Simulation summary

crystal & space group & functional & cell volume per atom [Å³ per atom] \\
\hline
Rb3Ag2HgF9 & P-3m1 & DFT-r2SCAN & 17.2 \\